* zinc-blende GaSb (F-43m), vacancy of Sb next to interstitial H, in its lowest form at each charge: DD-r²SCAN (remark: not checked against measurements) algebraically smallest eigenvalue of Pij, the elastic dipole tensor, in the 0 charge state (positive if the crystal expands) -14.7 eV, intermediate principal elastic dipole component, charge 0 (sign convention: positive = expansive) -3.6 eV, largest eigenvalue of the defect force-dipole tensor at charge 0 (positive when the defect expands the lattice) 1.2 eV
* monoclinic hafnium oxide (#14), pair made of Sn incorporated on the Hf sublattice and an interstitial Cu atom (Sn_Hf–Cu_i), in its lowest form at each charge: DD-r²SCAN (remark: not checked against measurements) algebraically smallest eigenvalue of Pij, the elastic dipole tensor, in the +1 charge state with EF at the valence-band edge (positive if the crystal expands) 3.3 eV, intermediate principal value of the force dipole tensor (elastic dipole, positive for dilation of the crystal) in the +1 charge state, EF at the valence band top 9.7 eV, largest elastic dipole eigenvalue at charge +1, Fermi energy at the valence-band maximum (positive if the lattice expands) 12.0 eV
* wurtzite aluminum nitride, pair made of Ge incorporated on the Al sublattice and Mg incorporated on the Al sublattice (Ge_Al–Mg_Al), in its lowest form at each charge: HSE06 (remark: the pair may not be bound; not checked against measurements) algebraically smallest eigenvalue of Pij, the elastic dipole tensor, in the -2 charge state with EF at the valence-band edge (positive if the crystal expands) 13.2 eV, intermediate principal value of the force dipole tensor (elastic dipole, positive for dilation of the crystal) in the -2 charge state, EF at the valence band top 22.5 eV, largest elastic dipole eigenvalue at charge -2, Fermi energy at the valence-band maximum (positive if the lattice expands) 23.1 eV
* zinc-blende SiGe (#216), Ni incorporated on the Si sublattice (Ni_Si), an ordered alloy, in its lowest form at each charge: r2SCAN (remark: the same atoms are lower as another defect; the spin is unsure; not checked against measurements) algebraically smallest eigenvalue of Pij, the elastic dipole tensor, in the 0 charge state (positive if the crystal expands) -6.4 eV, intermediate principal elastic dipole component, charge 0 (sign convention: positive = expansive) -0.3 eV, largest eigenvalue of the defect force-dipole tensor at charge 0 (positive when the defect expands the lattice) -0.3 eV
* alpha-Al2O3 (R-3c), Re on Al's site, in its lowest form at each charge: DD-r²SCAN (remark: the supercell may bias an open shell's anisotropy; not checked against measurements) algebraically smallest eigenvalue of Pij, the elastic dipole tensor, in the 0 charge state (positive if the crystal expands) 13.0 eV, intermediate principal elastic dipole component, charge 0 (sign convention: positive = expansive) 15.4 eV, largest eigenvalue of the defect force-dipole tensor at charge 0 (positive when the defect expands the lattice) 16.5 eV
* tetragonal rutile tin dioxide, Nb incorporated on the Sn sublattice (Nb_Sn), in its lowest form at each charge: DD-r²SCAN (remark: not checked against measurements) algebraically smallest eigenvalue of Pij, the elastic dipole tensor, in the +1 charge state with EF at the valence-band edge (positive if the crystal expands) -5.1 eV, intermediate principal value of the force dipole tensor (elastic dipole, positive for dilation of the crystal) in the +1 charge state, EF at the valence band top -3.7 eV, largest elastic dipole eigenvalue at charge +1, Fermi energy at the valence-band maximum (positive if the lattice expands) -0.5 eV
* alpha-tungsten, Pt–vacancy pair (Pt_W–V_W), in the lowest form on its migration path: PBEsol (remark: this method missed its lab check) algebraically smallest eigenvalue of Pij, the elastic dipole tensor (positive if the crystal expands) -15.8 eV, intermediate eigenvalue of the elastic dipole tensor (positive for lattice expansion) -12.2 eV, largest eigenvalue of the defect force-dipole tensor (positive when the defect expands the lattice) -12.2 eV
* β-Ga2O3 (C2/m), Sn on Ga's site next to Zn on Ga's site, in its lowest form at each charge: HSE06 (remark: the pair may not be bound; the supercell may bias an open shell's anisotropy; not checked against measurements) algebraically smallest eigenvalue of Pij, the elastic dipole tensor, in the +2 charge state with EF at the valence-band edge (positive if the crystal expands) 10.1 eV, intermediate principal value of the force dipole tensor (elastic dipole, positive for dilation of the crystal) in the +2 charge state, EF at the valence band top 14.5 eV, largest elastic dipole eigenvalue at charge +2, Fermi energy at the valence-band maximum (positive if the lattice expands) 15.9 eV
* diamond cubic Si (Fd-3m), Bi on Si's site next to Zn on Si's site, in its lowest form at each charge: DD-r²SCAN algebraically smallest eigenvalue of Pij, the elastic dipole tensor, in the 0 charge state (positive if the crystal expands) 5.7 eV, intermediate principal elastic dipole component, charge 0 (sign convention: positive = expansive) 11.7 eV, largest eigenvalue of the defect force-dipole tensor at charge 0 (positive when the defect expands the lattice) 13.1 eV
* argutite (germanium dioxide), pair made of Sb incorporated on the Ge sublattice and an O vacancy (Sb_Ge–V_O), in its lowest form at each charge: DD-r²SCAN (remark: not checked against measurements) algebraically smallest eigenvalue of Pij, the elastic dipole tensor, in the +1 charge state with EF at the valence-band edge (positive if the crystal expands) 3.7 eV, intermediate principal value of the force dipole tensor (elastic dipole, positive for dilation of the crystal) in the +1 charge state, EF at the valence band top 11.2 eV, largest elastic dipole eigenvalue at charge +1, Fermi energy at the valence-band maximum (positive if the lattice expands) 17.7 eV
* hafnon (hafnium silicate), pair made of B incorporated on the Si sublattice and a Si antisite on the Hf site (B_Si–Si_Hf), in its lowest form at each charge: DD-r²SCAN (remark: the pair may not be bound; not checked against measurements) algebraically smallest eigenvalue of Pij, the elastic dipole tensor, in the -3 charge state with EF at the valence-band edge (positive if the crystal expands) 4.4 eV, intermediate principal value of the force dipole tensor (elastic dipole, positive for dilation of the crystal) in the -3 charge state, EF at the valence band top 10.6 eV, largest elastic dipole eigenvalue at charge -3, Fermi energy at the valence-band maximum (positive if the lattice expands) 12.3 eV
* zinc-blende ZnTe, Sb incorporated on the Zn sublattice (Sb_Zn), in its lowest form at each charge: DD-r²SCAN (remark: not checked against measurements) algebraically smallest eigenvalue of Pij, the elastic dipole tensor, in the 0 charge state (positive if the crystal expands) 5.2 eV, intermediate principal elastic dipole component, charge 0 (sign convention: positive = expansive) 8.8 eV, largest eigenvalue of the defect force-dipole tensor at charge 0 (positive when the defect expands the lattice) 8.8 eV
* hexagonal lanthanum oxide (#164), pair made of F incorporated on the O sublattice and Sr incorporated on the La sublattice (F_O–Sr_La), in its lowest form at each charge: DD-r²SCAN (remark: not checked against measurements) algebraically smallest eigenvalue of Pij, the elastic dipole tensor, in the 0 charge state (positive if the crystal expands) 0.8 eV, intermediate principal elastic dipole component, charge 0 (sign convention: positive = expansive) 3.7 eV, largest eigenvalue of the defect force-dipole tensor at charge 0 (positive when the defect expands the lattice) 4.4 eV
* 4H-silicon carbide, pair made of vanadium incorporated on the Si sublattice and an interstitial H atom, in its lowest form at each charge: r2SCAN (remark: not checked against measurements) algebraically smallest eigenvalue of Pij, the elastic dipole tensor, in the +1 charge state with EF at the valence-band edge (positive if the crystal expands) 4.2 eV, intermediate principal value of the force dipole tensor (elastic dipole, positive for dilation of the crystal) in the +1 charge state, EF at the valence band top 13.4 eV, largest elastic dipole eigenvalue at charge +1, Fermi energy at the valence-band maximum (positive if the lattice expands) 14.0 eV
* MgO (Fm-3m), Na on Mg's site next to Na on Mg's site, in its lowest form at each charge: HSEsol (remark: the pair may not be bound; not checked against measurements) algebraically smallest eigenvalue of Pij, the elastic dipole tensor, in the -2 charge state with EF at the valence-band edge (positive if the crystal expands) 12.2 eV, intermediate principal value of the force dipole tensor (elastic dipole, positive for dilation of the crystal) in the -2 charge state, EF at the valence band top 12.8 eV, largest elastic dipole eigenvalue at charge -2, Fermi energy at the valence-band maximum (positive if the lattice expands) 14.2 eV
* α-gallium nitride, pair made of As incorporated on the N sublattice and Ca incorporated on the Ga sublattice (As_N–Ca_Ga), in its lowest form at each charge: r2SCAN (remark: not checked against measurements) algebraically smallest eigenvalue of Pij, the elastic dipole tensor, in the 0 charge state (positive if the crystal expands) 20.3 eV, intermediate principal elastic dipole component, charge 0 (sign convention: positive = expansive) 39.1 eV, largest eigenvalue of the defect force-dipole tensor at charge 0 (positive when the defect expands the lattice) 39.1 eV
* alpha-quartz silica (#154), pair made of C incorporated on the O sublattice and Ge incorporated on the Si sublattice (C_O–Ge_Si), in its lowest form at each charge: DD-r²SCAN (remark: not checked against measurements) algebraically smallest eigenvalue of Pij, the elastic dipole tensor, in the -2 charge state with EF at the valence-band edge (positive if the crystal expands) -2.6 eV, intermediate principal value of the force dipole tensor (elastic dipole, positive for dilation of the crystal) in the -2 charge state, EF at the valence band top 2.2 eV, largest elastic dipole eigenvalue at charge -2, Fermi energy at the valence-band maximum (positive if the lattice expands) 7.1 eV
* monoclinic zirconia, pair made of Ga incorporated on the Zr sublattice and an interstitial F atom (Ga_Zr–F_i), in its lowest form at each charge: HSE06 (remark: not checked against measurements) algebraically smallest eigenvalue of Pij, the elastic dipole tensor, in the 0 charge state (positive if the crystal expands) -8.3 eV, intermediate principal elastic dipole component, charge 0 (sign convention: positive = expansive) 2.9 eV, largest eigenvalue of the defect force-dipole tensor at charge 0 (positive when the defect expands the lattice) 10.1 eV
* c-indium oxide, pair made of Mg incorporated on the In sublattice and W incorporated on the In sublattice (Mg_In–W_In), in its lowest form at each charge: HSE06 (remark: not checked against measurements) algebraically smallest eigenvalue of Pij, the elastic dipole tensor, in the +2 charge state with EF at the valence-band edge (positive if the crystal expands) -6.8 eV, intermediate principal value of the force dipole tensor (elastic dipole, positive for dilation of the crystal) in the +2 charge state, EF at the valence band top -6.1 eV, largest elastic dipole eigenvalue at charge +2, Fermi energy at the valence-band maximum (positive if the lattice expands) -5.2 eV
* diamond-cubic germanium (#227), P–vacancy pair (P_Ge–V_Ge), in its lowest form at each charge: HSE06 algebraically smallest eigenvalue of Pij, the elastic dipole tensor, in the 0 charge state (positive if the crystal expands) -20.4 eV, intermediate principal elastic dipole component, charge 0 (sign convention: positive = expansive) -8.8 eV, largest eigenvalue of the defect force-dipole tensor at charge 0 (positive when the defect expands the lattice) 1.3 eV
* rhombohedral lanthanum aluminate (#167), Fe incorporated on the Al sublattice (Fe_Al), in its lowest form at each charge: HSE06 (remark: rough, as the host's stress is far from linear; the supercell may bias an open shell's anisotropy; not checked against measurements) algebraically smallest eigenvalue of Pij, the elastic dipole tensor, in the 0 charge state (positive if the crystal expands) 7.4 eV, intermediate principal elastic dipole component, charge 0 (sign convention: positive = expansive) 8.9 eV, largest eigenvalue of the defect force-dipole tensor at charge 0 (positive when the defect expands the lattice) 8.9 eV